| formula | space group | system | theory | remark | result |
|---|---|---|---|---|---|
| YSc2Ni3 | P4/mmm | - | PBEsol+DMFT | - | maximum PM-phase persistent d-shell moment 0.063 μB; largest equal-time local magnetic moment of any d shell 1.007 μB; mass enhancement m*/m 1.161 |
| Nb3Ta2N5 | Cm, monoclinic | - | AM05 | - | computed band gap Eg 0.00 eV |
| Ga4Al2AsSb5 | C2 | (100) surface, 6.4 Å film | HSE12s | - | EA 4.64 eV |
| In7AlP8 | Fmm2, orthorhombic | - | mBEEF | - | formation energy from the elements -0.36 eV/atom |
| Sn4GeS4Se6 | P3m1, trigonal | In substituting for Sn (In_Sn) (site 2 of 4), 1 in 12 | SevenNet-l3i5+D3(BJ) (machine-learned potential) | - | energy of substitution 0.16 eV |
| ZnCd3Se4 | P-43m | V substituting for Zn, 1 in 4 | PBEsol | - | energy of substitution 1.46 eV |
| RuIrCuAl | P4mm, tetragonal | - | r2SCAN | - | computed band gap Eg 0.00 eV |
| Bi3InSb2Te9 | - | neutral Te monovacancy (V_Te) (site 2 of 9) in a sheet, 30-atom cell | HSE06 | doubtful | VBM depth below vacuum 4.74 eV |